hexagonal Ca1 La1 Sn1 [P63/mmc, #194] was studied in r2SCAN, where its calculated electronic band gap equals 0.00 eV. tetragonal Cu1 Li1 S2 Tl2 [P-4m2, #115] was studied in HSE06, where its calculated electronic band gap equals 1.14 eV.